Calculated properties

At the r2SCAN+rVV10 level, Hf3Po2 (I4/mmm) shows a mean atoms-in-molecules (AIM) charge on Hf of 0.64 e and a mean atoms-in-molecules (AIM) charge on Po of -0.96 e.
According to r2SCAN+rVV10, C28H28O2P2 (P-1) has a CBM effective mass of 4.40 m_e.
At the r²SCAN level, Y3RuAl3Ge2 (P-62m) shows a mean interband ε″ (800–2500 nm) of 18.
According to r²SCAN, AuSn4SeS2 (P2/m) has an elastic constant C44 of 34.1 GPa, an elastic constant C55 of 31.0 GPa, an elastic constant C66 of 21.8 GPa, an elastic constant C15 of -13.3 GPa, an elastic constant C25 of 17.1 GPa and an elastic constant C35 of -0.7 GPa.
At the r²SCAN level, Mg8NiAu2 (C2/m) shows a hyperbolic spectral bandwidth Δ(ħω) of 0.00 eV and a mean interband ε″ (800–2500 nm) of 36.
According to r²SCAN, V4W5Cr (P4/mmm) has a mean atoms-in-molecules (AIM) charge on V of 0.74 e, a mean atoms-in-molecules (AIM) charge on W of -0.64 e and a mean atoms-in-molecules (AIM) charge on Cr of 0.23 e.
According to r²SCAN, BaCa3Rh (Pm-3m) has a V/N of 36.9 Å^3/atom.
According to r²SCAN, EuAcMg2 (P4/mmm) has a number of electrons in occupied 5d states per Eu atom of 1.9, a centre of gravity of the occupied Eu 5d states with respect to the Fermi energy of -1.37 eV, a number of electrons in occupied 4f states per Eu atom of 6.9, a centre of gravity of the occupied Eu 4f states with respect to the Fermi energy of -0.53 eV, a number of electrons in occupied 6d states per Ac atom of 2.9 and a centre of gravity of the occupied Ac 6d states with respect to the Fermi energy of -1.34 eV.